According to r²SCAN+rVV10, the (0001) surface of CHP [R3m] (remark: may be polar) has a γ_surf of 0.50 J/m^2.
According to r²SCAN+U, Ni5Nb3O12 [R3] has a volume per atom of 10.7 Å^3/atom.
At the DFT-r2SCAN level, FeCoSi4 [P4/mmm, no. 123] shows a calculated density of 4.95 g/cc, a formation energy with respect to competing phases of 106 meV atom⁻¹, an E_coh of 4.91 eV/atom and a DOS at EF of 0.52 per eV per atom.
At the DFT-r2SCAN level, La2Hf3N6 [C2/m] shows an E_form of -1.73 eV/atom.